DFT results

formula  system  functional  remark  binding energy E_b of the rhodium 3d5/2 level with respect to the Fermi energy after calibration to one experimental line [eV]  Rh 3d5/2 chemical shift referenced to the substrate's own Rh 3d5/2 line [eV]
adsorbate-free Rh(111)  surface Rh atom (bonded to 9 Rh, and to C and Si of the adsorbate; 0.3 Å above the adsorbate-free surface's top heavy atom) beside reacted SiMe3Cl (split into C2H6Si (on Rh), CH3 (on Rh) and Cl (on Rh)), coverage 1.01 per nm²  RPBE ΔSCF on r2SCAN+rVV10 geometries  its lab check passed, but had no case like this; other products may be lower  307.26  0.04